Within PET-OMat-S (machine-learned potential), NiCoF$_{4}$ (Cmmm) (sheared by +2.4% between the [001] and [010] axes) is found to have an E(ε) − E(0) of 0.897 meV per atom and a tangential stress of 1.000 GPa.